[HSE06] Mn2Si4O11 (P-1): maximum absolute site-projected moment within Mn spheres = 3.21 Bohr magnetons
[r2SCAN] hexagonal Pt1 Sc1 Zn4 (P6/mmm, no. 191): bulk modulus K = 119 GPa
[HSE06] TiV2Te6 (C2/m): calculated E_gap = 0.0 eV
[r2SCAN+rVV10] monoclinic C10H18O2 (P21, no. 4): density of states effective mass for electrons = 11 m_e, effective density of states in the conduction band at 300 K = 9.2e+20 per cm³, energy separation to the next conduction band = 0.00 eV, m_h* = 10 m_e, hole DOS effective mass = 13 m_e, effective density of states for holes at T = 300 K = 1.2e+21 per cm³
[r2SCAN] tetragonal Au1 Cu1 Hf2 (P4mm, no. 99): V_zz(Cu) = -2.00 ×10²¹ V/m², quadrupole asymmetry parameter for copper = 0.00, unsigned quadrupole coupling constant (QCC) of Cu = 10.6 MHz, highest Cu NQR frequency = 5.31 MHz
[r2SCAN+rVV10] orthorhombic Ag1 Np1 S4 Sb1 (Imma, no. 74): electron effective mass along b = 5.0 m_e, c-axis electron effective mass = 41 m_e
[HSE06] gillespite (BaFeSi4O10): maximum absolute site-projected moment within Fe spheres = 3.46 Bohr magnetons
[HSE06] monoclinic Mn1 O8 V3 (Cm, no. 8): maximum absolute site-projected moment within Mn spheres = 3.33 Bohr magnetons, maximum absolute site-projected moment within V spheres = 0.73 Bohr magnetons
[r2SCAN] KCuRe2O8 (P-3): average volume per atom = 16 Å³ per atom
[r2SCAN] tetragonal Au2 Hf1 Pd6 (P42/mnm, no. 136): bulk resistivity times mean free path along the axis where the product is largest = 20.6 ×10⁻¹⁶ Ω m²
[r2SCAN+rVV10] Fr4BeBi2 (R-3m): in-plane (ab) electron effective mass = 0.21 m_e, c-axis electron effective mass = 0.22 m_e
[r2SCAN] orthorhombic Al6 Ni6 Zr1 (Immm, no. 71): formation energy = -0.6 eV per atom
[r2SCAN] Sc3Co2Pt (P4/mmm): ε′(633 nm) = 3.9, absorptive part ε_2 of the complex permittivity for 633 nm light = 16
[r2SCAN] orthorhombic As1 Fe1 P1 (Pmn21, no. 31): hull distance = 31 meV/atom, E_coh = 3.91 eV per atom, crystal density = 6.50 g/cm3
[r2SCAN] CaTa6Sn6 (P6/mmm): DOS at E_F with SOC = 0.43 per eV per atom
[r2SCAN] monoclinic Mg3 N6 Pu1 Zr2 (C2/m, no. 12): formation energy = -1.5 eV per atom
[r2SCAN] monoclinic Ag3 F6 Rh1 (C2/m, no. 12): average electron effective mass = 0.61 m_e
[r2SCAN+U] monoclinic Co1 Hf1 La2 O6 (P21/c, no. 14): Hf 5d orbital occupancy per atom = 1.7, occupied Hf 5d band centre relative to the VBM = -3.48 eV, O 2p orbital occupancy per atom = 4.9, occupied O 2p band centre relative to the VBM = -2.56 eV
[r2SCAN+rVV10] Rb2CrSe3 (Cmcm): magnetization M = 0.3 Bohr magnetons per atom
[r2SCAN] monoclinic Cs2 Ir1 O12 Te3 (C2/m, no. 12): magnetization M = 0.1 Bohr magnetons per atom
[r2SCAN+rVV10] hexagonal As1 Te1 Y2 (P63/mmc, no. 194): Y 4d orbital occupancy per atom = 2.1, As 4s orbital occupancy per atom = 1.5, mean energy of the filled arsenic 4s states measured from the Fermi level = -11.35 eV, As 4p orbital occupancy per atom = 3.9, mean energy of the filled arsenic 4p states measured from the Fermi level = -3.27 eV, Te 5s orbital occupancy per atom = 1.6
[r2SCAN+rVV10] monoclinic Hg4 I1 (C2/m, no. 12): V_zz(I) = 13.2 ×10²¹ V/m², quadrupole asymmetry parameter for iodine = 0.39, unsigned quadrupole coupling constant (QCC) of I = 220 MHz, highest I NQR frequency = 64.0 MHz
[r2SCAN] trigonal Au4 Ga2 Sc3 Zn2 (P-3m1, no. 164): shortest Au–Zn distance = 2.54 angstrom, shortest Au–Ga distance = 2.56 angstrom, shortest Sc–Au distance = 2.80 angstrom
[r2SCAN] SrMg2CrH8 (P-3m1): average volume of strontium atoms by Bader partitioning = 19.1 Å^3, average volume of magnesium atoms by Bader partitioning = 5.8 Å^3, average volume of chromium atoms by Bader partitioning = 11.1 Å^3, average volume of hydrogen atoms by Bader partitioning = 10.1 Å^3